DFT results

Crystal; Space group; System; Functional; Remark; Result; observed
hafnium zirconium oxide (HfZrO4); #115; neutral point defect V_Hf, 24-atom supercell, elemental reference states; GGA-PBE; doubtful: it includes the strain energy of another functional's geometry; formation enthalpy 16.06 eV; -
Ge3Si6C; Cm; neutral Si vacancy (site 5 of 6), 30-atom cell; optB88-vdW; -; calculated energy of the lowest unoccupied state relative to the highest occupied state 0.000 eV; -
Ga3Al2P2As3; #8; -; PBE0; -; calculated bandgap energy 2.58 eV; -
Pb4Se3S; #221; -; PET-OMAD-S (machine-learned potential); -; "arithmetic mean of the Voigt and Reuss shear moduli 22.60 GPa; Hill Young's modulus EH 58.72 GPa; ΔH_mix relative to PbSe (Fm-3m) and PbS (Fm-3m) 8.087 meV atom⁻¹; Hill-averaged Poisson ratio 0.299; polycrystalline P-wave velocity 3.101 km/s; transverse sound velocity vt of the polycrystalline aggregate 1.660 km/s"; -
Ru-Co-Ni-Al compound RuCoNiAl; #216; -; GGA-PBEsol; -; "DOS near EF (about ±0.2 eV) 1.018 states/eV per atom; mean Fermi speed 1.920 10⁵ m/s; spin polarization ratio near the Fermi energy 18.45 %; arithmetic mean of the Voigt and Reuss shear moduli 73.70 GPa; Hill Young's modulus EH 198.6 GPa; elastic constant C11 246.2 GPa"; -
BaSr2Ti2SnO9; #156; neutral point defect Ti_Sr (site 1 of 2), 30-atom supercell; GGA-PBE; doubtful: the moment doesn't fit the electron count, so bands are partly filled on this k-mesh; "total spin magnetic moment of the cell 1.5 Bohr magnetons; largest local spin magnetic moment μ_spin 0.728 Bohr magnetons"; -
SiGe7; #215; -; PET-OMat-S (machine-learned potential); -; K0 58 GPa; -
MoPBr; #186; sheet, 1-layer slab; PBE+D3(BJ); doubtful; conduction band minimum below the vacuum level 5.77 eV; -
tin hafnium oxide (SnHfO4); #65; (100) surface, 10.2 Å slab; LDA; doubtful: it includes the strain energy of another functional's geometry; specific surface energy 1.31 J/m²; -
Ge5STe4; #8; -; GGA-PBE; doubtful: it includes the strain energy of another functional's geometry; enthalpy of formation -0.08 eV per atom; -
Ge4N4OS; Cm; neutral Ge interstitial, 30-atom cell, from the pure elements; PET-OMat-S (machine-learned potential); -; formation enthalpy 2.83 eV; -
Fe-Co compound Fe4Co; #15; -; GGA-PBEsol; -; cell volume per atom 9.8 Å3/atom; -
Ga2Al2PAs3; #115; neutral point defect Al_As (next to 2 Al and 2 Ga), biaxially strained by +0.5% in the (001) plane (ordered-cell indices), supercell of 32 atoms; GGA-PBEsol; -; "calculated energy of the lowest unoccupied state relative to the highest occupied state 0.000 eV; calculated largest energy gap near the Fermi level 0.204 eV"; -
Pt6SiGe3; C2/m; -; r²SCAN; doubtful: it includes the strain energy of another functional's geometry; enthalpy of formation -0.49 eV per atom; -
gamma-Si3N4; Fd-3m; neutral N vacancy, 28-atom cell; LAK; doubtful: the moment doesn't fit the electron count, so bands are partly filled on this k-mesh; "total spin magnetic moment of the cell 0.500 Bohr magnetons; largest local spin magnetic moment μ_spin 0.115 Bohr magnetons"; -
zirconium nitride (ZrN); #194; biaxially strained by +0.8% in the (0001) plane; GGA-PBEsol; -; DOS near EF (about ±0.4 eV) 0.257 states/eV per atom; -
Ta7NbC2N2; #6; -; PET-OMat-S (machine-learned potential); -; enthalpy of formation -0.74 eV per atom; -
calcium hafnium tin carbide (Ca3Hf3Sn2C2); #115; point defect Ta_Hf (site 1 of 2), doped with 8.33% tantalum; optB88-vdW; -; DOS near EF (about ±0.4 eV) 0.464 states/eV per atom; -
Ge2BiSbTe5; #8; -; PET-OMat-S (machine-learned potential); -; cell volume per atom 33.3 Å3/atom; -
(010)-oriented MnP-type ZrTe surface; #62; 5.6 Å slab; GGA-PBEsol; -; DOS near EF (about ±0.2 eV) 0.942 states/eV per atom; -
(100)-oriented SiGe surface; #40; slab thickness 9.8 Å, H-passivated; GGA-PBEsol; -; conduction band minimum below the vacuum level 3.57 eV; -
tungsten molybdenum sulfide (WMoS4); #59; sheet, 1-layer slab; r²SCAN+D3(BJ); doubtful; orientationally averaged effective hole mass (harmonic average) 2.725 mₑ; -
strontium bismuth oxide (SrBi2O4); -; sheet; GGA-PBEsol; -; ionization energy 4.82 eV; -
cobalt silicide (Co3Si); #194; (0001) surface, 5.9 Å slab; GGA-PBEsol; -; specific surface energy 2.19 J/m²; -
marcasite FeTe2; Pnnm; neutral Fe vacancy, 24-atom cell; GGA-PBEsol; doubtful: the smearing may have much effect on the result; "total spin magnetic moment of the cell 0.008 Bohr magnetons; largest local spin magnetic moment μ_spin 0.002 Bohr magnetons"; -
MgCdZnTe3; P3m1; neutral Cd vacancy, 24-atom cell; GGA-PBE; -; "average displacement of first-nearest-neighbor atoms away from the defect site -0.220 Å; largest displacement of a host atom 0.247 Å"; -
SnSiGe2; P3m1; neutral Sn vacancy, 36-atom cell; GGA-PBEsol; -; "average displacement of first-nearest-neighbor atoms away from the defect site -0.657 Å; largest displacement of a host atom 0.760 Å"; -
orthorhombic SnSe; #62; neutral point defect V_Se, 32-atom supercell; LDA; -; "calculated largest energy gap near the Fermi level 0.329 eV; calculated energy of the lowest unoccupied state relative to the highest occupied state 0.329 eV"; SnSe (Pnma): band gap = 0.92 eV (single crystal, grown by chemical vapour transport)
(110)-oriented L10 FeNi surface; #123; 5.2 Å slab; GGA-PBE; doubtful: it includes the strain energy of another functional's geometry; specific surface energy 2.36 J/m²; -
In5GaTe3Se3; -; sheet; LDA; doubtful; conduction band minimum below the vacuum level 4.53 eV; -
Ti-Au compound TiAu; -; (110) film, around 7 Å in thickness; r²SCAN; -; "DOS near EF (about ±0.2 eV) 0.836 states/eV per atom; spin polarization ratio near the Fermi energy 27.68 %; largest local spin magnetic moment μ_spin 1.007 Bohr magnetons"; -
europium palladium silicide (EuPd2Si2); #139; -; PW91; -; largest local spin magnetic moment μ_spin 6.954 Bohr magnetons; -